DFT results

model SiOCH (amorphous SiO$_2$, methylated, Si-CH$_3$: 2.8/nm², OH: 1.4/nm²) after the step MoCl$_5$ + O-H* → O-MoCl$_4$* + HCl, reaction MoCl4* + H2 → MoHCl3* + HCl, surface cell area 1.45 nm², p = 10 Pa by transition-state theory on HSE06-D3(BJ)//r2SCAN+rVV10 (remark: not checked against measurements; from a constrained structure, not a true saddle; one patch of a glass that a learned potential made; the reference surface relaxed to a lower form; the slab may have a lower form; with estimated vibrations) => Arrhenius activation energy of the surface reaction starting from the adsorbed state at 250 °C 0.58 eV, log10 of the first-order rate constant for reaction of the adsorbed species, in s⁻¹, at 250 °C 5.1, log10 of the reactive sticking probability at 250 °C -7.1
amorphous TiO$_2$ surface bearing 4.1 OH groups per nm², reaction [C4H12NSi]* + Ru(tmm)(CO)3 → [C4H12NSi]Ru(tmm)(CO)2* + CO (Ru(tmm)(CO)3 = tricarbonyl(trimethylenemethane)ruthenium) at a full inhibitor layer of bis(dimethylamino)dimethylsilane (bound by SiMe2(NMe2)2 + H* → SiC4H12N* + C2H7N; 2.0 per nm²), less one molecule per cell,, 1.46 nm² surface unit cell by r2SCAN+rVV10 (remark: not checked against measurements; one patch of a glass that a learned potential made) => reaction energy to the adsorbed products, relative to the separated reactants 0.95 eV, reaction energy from the separated reactants to the separated products 1.22 eV
an isolated pair of neutral Ni and Zn atoms, lowest electronic state found, relative to the separate atoms by scalar-relativistic ωB97M-V (remark: not checked against measurements) => interatomic potential energy U(r) at r = 0.25 Å 8791.2 eV, interatomic potential energy U(r) at r = 0.3 Å 5707.0 eV, interatomic potential energy U(r) at r = 0.35 Å 3910.0 eV, interatomic potential energy U(r) at r = 0.4 Å 2631.2 eV, interatomic potential energy U(r) at r = 0.45 Å 1805.9 eV, interatomic potential energy U(r) at r = 0.5 Å 1275.4 eV
4H-SiC in P6$_3$mc, No. 186, F–F complex (F$_{\mathrm{i}}$–F$_{\mathrm{C}}$), 4H polytype, charge +1, spin 1/2, on the quasi-cubic site of C, about C1 symmetry, nucleus: Si with 1 F at 1.82 Å and 3 C at 1.83 to 1.86 Å, with the most spin by PBEsol on HSE06 geometries (remark: probably depends on the cell's size) => site spin magnetisation (Voronoi-cell integration) 0.113 electrons